Simulation summary

At the PBEsol+DMFT level, Fe4TaSc (space group F-43m) shows a largest lasting moment of a d shell in the paramagnet of 0.898 μB and a largest instantaneous moment of a d shell of 2.013 μB.
At the PBEsol+DMFT level, Mo substituting for Pt in PtAg3 (space group Pm-3m) (25% Mo) shows a largest lasting moment of a d shell in the paramagnet of 3.669 μB and a largest instantaneous moment of a d shell of 3.854 μB.
According to PBEsol+DMFT, BaSrLa2V2O8 (space group Amm2) has a largest lasting moment of a d shell in the paramagnet of 1.880 μB and a largest instantaneous moment of a d shell of 2.133 μB.
At the PBEsol+DMFT level, the Mg_Mo defect in γ-MoC (1 out of 18) shows a largest lasting moment of a d shell in the paramagnet of 0.075 μB and a largest instantaneous moment of a d shell of 1.713 μB.
At the PBEsol+DMFT level, Ga4RuFe3In4 (space group Imm2) shows a largest lasting moment of a d shell in the paramagnet of 0.963 μB, a largest instantaneous moment of a d shell of 1.921 μB and a mass enhancement of the quasiparticles of 2.330.
At the PBEsol+DMFT level, the neutral v_Mn defect in CoMnP6 (space group C2/m) (supercell size: 32 atoms) shows a largest lasting moment of a d shell in the paramagnet of 2.331 μB and a largest instantaneous moment of a d shell of 2.746 μB.
According to PBEsol+DMFT, CuSr2O3 (space group Immm) has a largest lasting moment of a d shell in the paramagnet of 0.138 μB and a largest instantaneous moment of a d shell of 0.760 μB.
At the PBEsol+DMFT level, CaCdCu4O6 (space group Pmm2) shows a largest lasting moment of a d shell in the paramagnet of 0.834 μB and a largest instantaneous moment of a d shell of 0.936 μB.
According to PBEsol+DMFT, Ni2SnS4 (space group Fd-3m) has a largest lasting moment of a d shell in the paramagnet of 0.634 μB, a largest instantaneous moment of a d shell of 1.200 μB and a mass enhancement of the quasiparticles of 2.217.
According to PBEsol+DMFT, a neutral Cr-on-Sc antisite in ScIn2CrS6 (space group R3) (40-atom cell) has a largest lasting moment of a d shell in the paramagnet of 3.160 μB and a largest instantaneous moment of a d shell of 3.359 μB.
At the PBEsol+DMFT level, V substituting for Ti in Ti2MnSe6 (space group C2/m) (1 in 6) shows a largest lasting moment of a d shell in the paramagnet of 3.093 μB and a largest instantaneous moment of a d shell of 3.335 μB.
At the PBEsol+DMFT level, the (10-10) face of Zn6Ti2Sc (space group P6/mmm) (6.4-Å-thick slab) shows a largest lasting moment of a d shell in the paramagnet of 0.779 μB, a largest instantaneous moment of a d shell of 1.918 μB and a mass enhancement of the quasiparticles of 1.363.
At the PBEsol+DMFT level, the (110) face of Mn2NbZr (space group P4/mmm) (6.5-Å-thick slab) shows a largest lasting moment of a d shell in the paramagnet of 1.537 μB, a largest instantaneous moment of a d shell of 2.468 μB and a mass enhancement of the quasiparticles of 2.308.
According to PBEsol+DMFT, Rh2CaO6 (space group P-31m) has a largest lasting moment of a d shell in the paramagnet of 0.551 μB and a largest instantaneous moment of a d shell of 1.567 μB.
At the PBEsol+DMFT level, Ni2Co7Fe (space group P3m1) shows a largest lasting moment of a d shell in the paramagnet of 1.494 μB and a largest instantaneous moment of a d shell of 2.256 μB.
According to PBEsol+DMFT, Al substituting for Ga (14-fold site) in MnCo4Ga3 (space group R-3m) (1 in 12) has a largest lasting moment of a d shell in the paramagnet of 3.358 μB and a largest instantaneous moment of a d shell of 3.551 μB.
At the PBEsol+DMFT level, the (001) face of GaCo8 (space group I4/mmm) (3.5-Å-thick slab) shows a largest lasting moment of a d shell in the paramagnet of 1.184 μB, a largest instantaneous moment of a d shell of 1.724 μB and a mass enhancement of the quasiparticles of 3.868.
According to PBEsol+DMFT, ScZrRuIr (space group F-43m) has a largest lasting moment of a d shell in the paramagnet of 0.059 μB, a largest instantaneous moment of a d shell of 1.452 μB and a mass enhancement of the quasiparticles of 1.067.
According to PBEsol+DMFT, the (11-20) face of MoVN2 (space group P-6m2) (7.0-Å-thick slab) has a largest lasting moment of a d shell in the paramagnet of 0.487 μB, a largest instantaneous moment of a d shell of 1.799 μB and a mass enhancement of the quasiparticles of 1.333.
At the PBEsol+DMFT level, FeScC2 (space group P4/nmm) shows a largest lasting moment of a d shell in the paramagnet of 0.522 μB and a largest instantaneous moment of a d shell of 1.790 μB.
According to PBEsol+DMFT, PtNiSr3O6 (space group R-3c) has a largest lasting moment of a d shell in the paramagnet of 1.911 μB and a largest instantaneous moment of a d shell of 1.938 μB.
At the PBEsol+DMFT level, RhNi3 (space group Pmmn) shows a largest lasting moment of a d shell in the paramagnet of 0.297 μB, a largest instantaneous moment of a d shell of 1.239 μB and a mass enhancement of the quasiparticles of 1.843.
At the PBEsol+DMFT level, a slab model of the (001) surface of Ir3FeRu (thickness t ≈ 10 Å (ordered-cell indices), Co substitution at the outermost Ir sites) shows a largest lasting moment of a d shell in the paramagnet of 1.115 μB, a largest instantaneous moment of a d shell of 2.150 μB and a mass enhancement of the quasiparticles of 1.864.
At the PBEsol+DMFT level, Cs2MoF5 (space group P4/mmm) shows a largest lasting moment of a d shell in the paramagnet of 2.853 μB and a largest instantaneous moment of a d shell of 2.949 μB.